First-principles data

NaGeP (11-20) surface in P63mc, 9.0 Å thick film | DFT-LDA | valence band maximum below the vacuum level: 3.87 eV